| Crystal | System | Method | Remark | Reaction energy to the separated products [eV] |
|---|---|---|---|---|
| amorphous HfO₂ surface bearing 6.7 OH groups per nm² | reaction C6H6O3P* + H* → PhPO3H2 at a full inhibitor layer of phenylphosphonic acid (bound by PhPO3H2 + OH* → PC6H5O3* + H* + H2O; 3.3 per nm²), lateral cell area: 1.19 nm² | ωB97M-V//r²SCAN+rVV10 | r2SCAN+rVV10 missed its lab check on layers' densities and losses; one patch of a glass that a learned potential made | 4.58 |